Q: What does DFT-LDA give for Zn₂MgS₃ (P3m1, no. 156) (+2% (0001) biaxial strain)?
A: The calculated minimum direct band gap is 2.110 eV.

Task: estimate the DFT-LDA result for AlGa3N4 (P-43m) (on the lattice of Sc3AlN4).
Answer: birefringence n_∥ − n_⊥ relative to the optic axis 0.000

Task: estimate the LDA (VWN)+SOC result for Al₂PAs (R3̄m, no. 166).
Answer: density of states at the Fermi energy 0.324 states/eV per atom

Task: estimate the optB88-vdW result for a sheet of BiSb3Te6.
Answer: ΔE_f -0.1 eV/atom

Q: What does PET-OMAD-S (machine-learned potential) give for Ag₂NaSbS₄ (I4̄2m, no. 121) (pressurized to 6 GPa)?
A: The mean atomic volume is 20 Å³/atom.

Experiment gives AlLaO3 (perovskite) a band gap of 5.6 eV (d-state bandgap).
Q: What does PBE0@PBE give for cubic AlLaO₃ (Pm3̄m, no. 221)?
A: The calculated band gap is 5.8 eV.

Q: What does DFT (PBE) give for MoB₄ (Immm, no. 71)?
A: The mean atomic volume is 9 Å³/atom.

Task: estimate the DFT (PBEsol) result for W₂NbC₃ (P6̄2m, no. 189) (pressurized to 10 GPa).
Answer: density of states within about 0.2 eV of the Fermi energy 0.400 states/eV per atom